First-principles data

formula & symmetry & case & functional & remark & result \\
\hline
monoclinic ordered In$_{0.4}$Ga$_{0.6}$P$_{0.8}$As$_{0.2}$ & Cm, no. 8 & neutral missing gallium atom (VGa) (site 2 of 3), simulation box of 30 atoms & LDA & - & calculated maximum gap around the Fermi energy 0.638 eV; calculated E$_{gap}$ (HOMO-LUMO) 0.000 eV \\
monoclinic SnSi$_{10}$C & Pm, no. 6 & gallium-on-silicon substitution (GaSi) (site 10 of 10), 1 out of 40 & LDA & doubtful: it includes the strain energy of another functional's geometry & substitutional energy 0.5 eV \\
monoclinic HfNbTa$_{6}$C$_{4}$ & Cm, no. 8 & - & PET-OMAD-S (machine-learned potential) & - & polycrystalline transverse sound velocity 2.708 km s⁻¹; θ$_{D}$^el 374.5 K \\
imiterite Ag$_{2}$HgS$_{2}$(010) surface & - & 11.8 Å thin film & TASK & - & calculated smallest valence-to-conduction band gap at the same k-point 1.625 eV \\
rhombohedral LuSF(11-20) surface & R-3m, no. 166 & 7.8 Å thin film & HSE06 & - & ionization potential (IP) 6.2 eV \\
cubic V$_{6}$WSi & Pm-3, no. 200 & hafnium-on-vanadium substitution (Hf$_{V}$), 1 out of 24 & r2SCAN & - & electronic density of states near the Fermi level (within about 0.4 eV) 0.911 states/eV per atom \\
tetragonal Zr$_{2}$TiGa$_{2}$(100) surface & P4/mbm, no. 127 & 7.0 Å thin film & r²SCAN+D3(BJ)-ATM & - & E$_{surf}$ 2.4 J m⁻² \\
orthorhombic Pd$_{6}$AgAl$_{2}$ & Fmmm, no. 69 & - & MS2 & doubtful: it includes the strain energy of another functional's geometry & heat of formation -0.5 eV/atom \\
tetragonal Al$_{2}$PBi & I-42d, no. 122 & carbon-on-phosphorus substitution (CP), 1 out of 8 & PET-MAD-S 1.6 (machine-learned potential) & - & substitutional energy 1.8 eV \\
In3Ga2P3Sb2 & Cm & (010) surface, 4.2 Å film & r2SCAN & - & ionization potential (IP) 5.4 eV \\
trigonal ordered MoS$_{0.5}$SeTe$_{0.5}$ & P3m1, no. 156 & neutral missing tellurium atom (VTe), 24-atom cell, chemical potentials of the pure elements & rSCAN & doubtful: it includes the strain energy of another functional's geometry & E$_{f}$ 1.8 eV \\
AlAsSe3 & C2/m & neutral Al vacancy, 30-atom cell & rVV10 & - & net spin magnetization integrated over the cell 0.999 Bohr magnetons; max. atomic spin moment m$_{s}$ 0.203 Bohr magnetons \\
ScAuZnAl & - & (110) film, approximately 9 Å thick, with Hg on the outermost Zn sites & r2SCAN & - & calculated bandgap energy 0.0 eV \\
SrYAuS3 & P21/m & - & r2SCAN & - & atomic volume 24 A^3/atom \\
tetragonal Mg$_{5}$RhCu$_{4}$ & P4/mmm, no. 123 & silver-on-magnesium substitution (AgMg) (site 2 of 3), 1 out of 20 & r2SCAN & - & substitutional energy 0.3 eV \\
monoclinic ScTi$_{5}$N$_{6}$ & C2/m, no. 12 & - & optPBE-vdW & - & electronic density of states near the Fermi level (within about 0.4 eV) 0.406 states/eV per atom \\